Simulation summary

We ran DFT-r2SCAN on the F-H pair (F off-centre on a vacant Al site and interstitial H) in Al (space group Fm-3m) (108-site supercell) and found that its d(F–H) in the lowest-energy structure found is 2.56 Å.

When the displacement of one H2O from [Fe(CN)2(H2O)4] by CN⁻ to yield [Fe(CN)3(H2O)3]⁻ in water (ligand, in any protonation state: cyanide) is calculated with ωB97M-V/SMD//B3LYP-D4 with no outer waters (remark: this method missed its lab check; the method's mean absolute error on like measurements is 8.1 log units; a species may have a lower form), the log10 of the stability constant at 25 °C is 5.7 and the ΔrG⦵(25 °C) is -32.3 kJ/mol.

We ran PBEsol on r2SCAN+rVV10 geometries on the (21-30)-plane 180° domain wall of wz-Al0.917Y0.083N (IDB*-type boundary kinked every 2½ cells, advancing by displacement of its kinks, a single 216-site random arrangement) (remark: not checked against measurements) and found that its domain wall energy is 253 mJ/m².

We ran ωB97X-D3(BJ) on gaseous GaH3(CO) (name: carbonyltrihydridogallium) and found that its vibrational zero-point energy is 0.742 eV, its harmonic frequency of the softest vibrational mode is 159 cm⁻¹ and its ω_max (harmonic) is 2287 cm⁻¹.